According to r2SCAN, O vacancy decorated with 2 H atoms near the amorphous SiO2/amorphous InGaZnO4 interface (within non-crystalline InGaZnO4, 1.3 Å from interface no. 1) (remark: one site in one model; a lower structure may be missing; the passivant doesn't stay bonded at the defect; includes a wider rearrangement of the stack; an unsure charge correction; not checked against measurements) has a binding energy (positive if bound) relative to 2 free H atoms (Fermi level at the VBM of amorphous InGaZnO4) of 8.84 eV, a binding energy (positive if bound) relative to 2 free H atoms (Fermi level at mid-gap of amorphous InGaZnO4) of 7.33 eV and a binding energy (positive if bound) relative to 2 free H atoms (Fermi level at the CBM of amorphous InGaZnO4) of 5.82 eV.
According to HISS, O vacancy decorated with 2 H atoms near the amorphous Al2O3/amorphous InGaZnO4 interface (within non-crystalline Al2O3, 2.0 Å from interface no. 1) (remark: one site in one model; a lower structure may be missing; the passivant doesn't stay bonded at the defect; includes a wider rearrangement of the stack; an unsure charge correction; its depth differs with its charge; not checked against measurements) has a binding energy (positive if bound) relative to 2 free H atoms (Fermi level at the VBM of amorphous InGaZnO4) of 11.43 eV and a binding energy (positive if bound) relative to 2 free H atoms (Fermi level at mid-gap of amorphous InGaZnO4) of 7.88 eV.